Calculated properties

When Eu$_{2}$PtH$_{4}$ [I4/mmm] is calculated with r²SCAN, the minimum Pt–H interatomic distance is 1.66 Å and the minimum Eu–H interatomic distance is 2.37 Å.
We ran r²SCAN on Sc4Ni2ZnGa [R-3m] and found that its minimum Sc–Zn interatomic distance is 2.79 Å, its minimum Sc–Ni interatomic distance is 2.80 Å and its minimum Sc–Ga interatomic distance is 2.82 Å.
We ran r2SCAN+rVV10 on CsNaRhCl6 [P312] and found that its minimum Rh–Cl interatomic distance is 2.33 Å, its minimum Na–Cl interatomic distance is 2.74 Å and its minimum Cs–Cl interatomic distance is 3.41 Å.
When NbPtGe [P-62m] is calculated with r²SCAN, the minimum Pt–Ge interatomic distance is 2.45 Å and the minimum Nb–Ge interatomic distance is 2.69 Å.
When NiIrCu$_{2}$ [P4mm] is calculated with r²SCAN, the minimum Ni–Cu interatomic distance is 2.49 Å, the first-neighbor distance r(Cu–Cu) is 2.50 Å and the minimum Ni–Ir interatomic distance is 2.54 Å.
When Ti$_{2}$NbAu [P4/mmm] is calculated with r²SCAN, the minimum Ti–Au interatomic distance is 2.79 Å and the minimum Ti–Nb interatomic distance is 2.79 Å.
We ran r²SCAN on BaCa$_{2}$Mg [P4/mmm] and found that its minimum Ca–Mg interatomic distance is 3.46 Å and its first-neighbor distance r(Ba–Ba) is 4.00 Å.
We ran r2SCAN+U on NiRhF6 [R-3] and found that its minimum Rh–F interatomic distance is 1.92 Å and its minimum Ni–F interatomic distance is 1.99 Å.
We ran r2SCAN+rVV10 on Rb$_{2}$ThPuTe$_{4}$ [P2/m] and found that its minimum Th–Te interatomic distance is 3.14 Å, its minimum Pu–Te interatomic distance is 3.21 Å and its minimum Rb–Te interatomic distance is 3.59 Å.
We ran r²SCAN on AcHSe [P6$_{3}$/mmc] and found that its minimum Ac–H interatomic distance is 2.48 Å and its minimum Ac–Se interatomic distance is 3.23 Å.
When Mn2Co2IrPtGa2 [P-4m2] is calculated with r²SCAN, the minimum Co–Ga interatomic distance is 2.56 Å, the minimum Mn–Co interatomic distance is 2.56 Å, the minimum Mn–Ir interatomic distance is 2.56 Å and the minimum Pt–Ga interatomic distance is 2.58 Å.
We ran r2SCAN+rVV10 on Ti(HPO$_{4}$)$_{2}$·H$_{2}$O [P2$_{1}$/c] and found that its minimum H–O interatomic distance is 0.97 Å, its minimum P–O interatomic distance is 1.52 Å and its minimum Ti–O interatomic distance is 1.92 Å.
When Pd$_{12}$AgSn$_{3}$ [P4/mmm] is calculated with r²SCAN, the minimum Pd–Sn interatomic distance is 2.77 Å, the first-neighbor distance r(Pd–Pd) is 2.81 Å and the minimum Pd–Ag interatomic distance is 2.82 Å.
When Pd2Au2In3 [Cmmm] is calculated with r²SCAN, the first-neighbor distance r(Au–Au) is 2.76 Å, the minimum Au–In interatomic distance is 2.84 Å and the minimum Pd–In interatomic distance is 2.84 Å.
We ran r²SCAN on Nb$_{5}$ZnSn$_{3}$ [P6$_{3}$/mcm] and found that its minimum Nb–Zn interatomic distance is 2.64 Å, its first-neighbor distance r(Nb–Nb) is 2.79 Å and its minimum Nb–Sn interatomic distance is 2.85 Å.
When YAu2Zn4 [P42/mnm] is calculated with r²SCAN, the minimum Au–Zn interatomic distance is 2.57 Å and the minimum Y–Au interatomic distance is 3.09 Å.
We ran r²SCAN on Ca2Ag3Al4Sn [P-4m2] and found that its minimum Ag–Al interatomic distance is 2.52 Å, its minimum Al–Sn interatomic distance is 2.75 Å and its minimum Ca–Ag interatomic distance is 3.29 Å.
When TiW$_{2}$Ru$_{5}$B$_{2}$ [P4/mbm] is calculated with r²SCAN, the minimum Ru–B interatomic distance is 2.14 Å, the minimum Ti–Ru interatomic distance is 2.56 Å and the minimum W–B interatomic distance is 2.60 Å.
We ran r²SCAN on Mn$_{6}$FeRu$_{5}$ [Immm] and found that its minimum Fe–Ru interatomic distance is 2.54 Å and its minimum Mn–Ru interatomic distance is 2.60 Å.
When NaMnTiS4 [P2/m] is calculated with r²SCAN, the minimum Ti–S interatomic distance is 2.40 Å, the minimum Mn–S interatomic distance is 2.44 Å and the minimum Na–S interatomic distance is 2.88 Å.
When CsAgAsSe$_{3}$ [C2/m] is calculated with r2SCAN+rVV10, the minimum As–Se interatomic distance is 2.28 Å, the minimum Ag–Se interatomic distance is 2.48 Å and the minimum Cs–Se interatomic distance is 3.66 Å.
When CoNiAs [P4/nmm] is calculated with r²SCAN, the minimum Ni–As interatomic distance is 2.27 Å and the minimum Co–As interatomic distance is 2.31 Å.
When Ti$_{2}$IrPtCu$_{2}$In$_{2}$ [P$\bar{4}$m2] is calculated with r²SCAN, the minimum Ti–Cu interatomic distance is 2.70 Å, the minimum Ti–Ir interatomic distance is 2.70 Å, the minimum Cu–In interatomic distance is 2.72 Å and the minimum Pt–In interatomic distance is 2.72 Å.
We ran r2SCAN+rVV10 on KPb$_{2}$LaSe$_{4}$ [P2/m] and found that its minimum La–Se interatomic distance is 3.00 Å, its minimum Pb–Se interatomic distance is 3.03 Å and its minimum K–Se interatomic distance is 3.13 Å.